{"formula": "amorphous Ge34Sb6Te48Se12", "xc": "r2SCAN+rVV10", "remark": "a learned potential made the glass", "mass density [g/cc]": 5.405, "E [GPa]": 25.1, "mean coordination number ⟨r⟩": 2.79, "mean nearest-neighbour bond distance [angstrom]": 2.668, "formation energy [eV per atom]": -0.00210}
{"formula": "glassy Ge0.48Te0.29Se0.23", "xc": "r2SCAN meta-GGA", "remark": "a learned potential made the glass", "static relative permittivity ε_r": 26.3}
{"formula": "glassy In0.52Zn0.25Sn0.13Mg0.1O1.39", "xc": "r2SCAN with HSE06's shift", "remark": "a learned potential made the glass", "real part of the refractive index at 633 nm": 2.087}
{"formula": "glassy Hf0.54Ta0.25La0.21O2.02", "xc": "r2SCAN with HSE06's shift", "remark": "a learned potential made the glass", "calculated Tauc-plot optical bandgap [eV]": 5.11, "real part of the refractive index at 633 nm": 2.094}